First-principles data

PBEsol on HSE06 geometries predicts that substitutional zinc next to the copper interstitial in c-silicon (charge +1, spin 1, about C3v symmetry, nucleus: Si with 4 Si at 2.35 Å, 3.83 Å from the atom with the most spin, mean of 3 alike) (remark: the ground state is unsure; probably depends on the cell's size; the isotropic part lacks core polarization) has a Fermi-contact hyperfine coupling a for silicon-29 of -4.78 MHz and a b(²⁹Si) (A∥ = a + 2b) of -1.92 MHz.